Computed values

[rev-vdW-DF2] C2H4 on Ir(100): d_min(C–Ir), adsorbate C to surface Ir = 2.15 Å, internal C-H bond length of the adsorbate = 1.10 Å, intramolecular C–C bond length of the adsorbed species = 1.49 Å